Computed values

With r2SCAN (our DFT code, on a learned potential's structure, mesh ang: 24), we obtain for a Σ3(111) Mo GB with S inserted in cavity 1 a segregation energy per defect of -2.32 eV and a boundary energy of -0.0400 J/m².
Calculations on the second variant of the (10$\bar{1}$4) grain boundary in ruthenium with oxygen occupying interstice 2 with LDA (VASP, on a learned potential's structure, relaxed ang: 3) yield a segregation energy per defect of -2.46 eV.